Formula	Symmetry	System	Method	Remark	Result
NaAg3Li4S4	P-43m	-	HSEsol	-	calculated bandgap 2.02 eV
Ag2Cu2FP	P4mm, tetragonal	at 20 GPa	DFT-PBEsol	-	N(E) within ~0.2 eV of EF 0.255 states/eV per atom
Li12Mn4SO11	Amm2	+3% biaxial strain in the (010) plane	PET-OMat-S (machine-learned potential)	not the ground state	atomic volume 11.7 Å^3/atom
Ni3Ag3Sn2	Pmm2	-1.6% uniaxial strain along [001]	DFT (LDA)	-	N(E) within ~0.2 eV of EF 0.634 states/eV per atom